Computed values

compound & space group & functional & remark & energy of mixing from In3AlN2P2 and In3AlN2Sb2 in the Cm structure [meV/atom] \\
\hline
In3AlN2SbP & Cm & DFT (PBEsol) & doubtful: the cell and its end members may not have kept one structure & 34.28 \\